DFT results

- BeCd3S4 (I-42m), +1% uniaxial strain along [110]: AM05 harmonic average of the effective mass of holes over crystal directions 0.399 m₀